Simulation summary

Calculations on HfTeSe [P3m1] with hybrid DFT (HSE06) yield a theoretical band gap of 0.41 eV. With DFT (r2SCAN), we obtain for VOs2Be [Fm-3m] a bulk modulus of 301 GPa. With DFT (r2SCAN), we obtain for FeZn3 [P6_3/mmc] a net magnetic moment of 0.00 μB per atom. Calculations on OsO2 [C2/m] with DFT (r2SCAN) yield a formation energy of -0.95 eV per atom. Experiment gives OsO2 (P42/mnm) a formation enthalpy of -70.4 kcal/mol, or -1.02 eV/atom (298 K). Calculations on BaCdSbF [P4/nmm] with hybrid DFT (HSE06) yield a theoretical band gap of 0.87 eV. With HSEsol, we obtain for CsSn2Cl5 [I4/mcm] a theoretical band gap of 3.75 eV. With hybrid DFT (HSE06), we obtain for CaAlTaO5 [C2/c] a theoretical band gap of 5.61 eV. With r2SCAN+rVV10, we obtain for HgO [R-3] a density of 9.61 g/cm³, an energy above competing phases of 76 meV/atom and a cohesive energy of 2.17 eV/atom. When HgO (Pnma) is measured, the density is 11.08 g/cm³ (single crystal, 300.5 K, red form) and the cohesive energy is 401.32 kJ/mol (enthalpy of atomisation at 298 K). Calculations on MnBr2 [P2/m] with r2SCAN+rVV10 yield a density of 4.60 g/cm³, an energy above competing phases of 21 meV/atom and a cohesive energy of 3.34 eV/atom. When MnBr2 (P-3m1) is measured, the density is 4.385 g/cm³ (298 K, specific gravity 25/4 C) and the cohesive energy is 209.4 kcal/mol, or 3.027 eV per atom (experimental atomization energy per formula unit). Calculations on Sr2SbCl [I4_1/amd] with HSEsol yield a volume of 33.7 Å³ per atom. Calculations on MgV2O3 [P63/mcm] with r2SCAN+U yield a density of 4.91 g/cm³ and an energy above competing phases of 75 meV/atom. Calculations on SrFeSi [P4/nmm] with r2SCAN+rVV10 yield a net magnetic moment of 0.00 μB per atom. With r2SCAN+U, we obtain for LaCrTeO6 [P312] a largest atomic moment of 2.43 μB, a magnetisation of 0.00 T and a lead of parallel spins over the best other order of -5 meV per magnetic atom. With hybrid DFT (HSE06), we obtain for Th3Pt3As4 [I-43d] a theoretical band gap of 1.23 eV. With DFT (r2SCAN), we obtain for U2TaN3 [P6_3/mmc] a net magnetic moment of 0.00 μB per atom. With DFT (r2SCAN), we obtain for KSbO3 [I4_132] a formation energy of -1.65 eV per atom. With r2SCAN+U+rVV10, we obtain for orthorhombic CaVO3 a largest atomic moment of 0.75 μB, a magnetisation of 0.00 T and a lead of parallel spins over the best other order of -35 meV per magnetic atom. With r2SCAN+U, we obtain for LiCr2AsO6 [R3] a formation energy of -2.04 eV per atom. With DFT (r2SCAN), we obtain for CaTiMoO5 [Pmn2_1] a net magnetic moment of 0.00 μB per atom. Calculations on CeMoB4 [Cmmm] with DFT (r2SCAN) yield a volume of 10.9 Å³ per atom. Calculations on half-Heusler LiMgP [F-43m] with DFT (r2SCAN) yield a formation energy of -0.90 eV per atom. With r2SCAN+rVV10, we obtain for NaCuO2 [Cmcm] an energy above competing phases of 21 meV/atom. With DFT (r2SCAN), we obtain for KUTaO6 [F-43m] a volume of 14.9 Å³ per atom. With DFT (r2SCAN), we obtain for CsTcH8 [P21] a net magnetic moment of 0.00 μB per atom.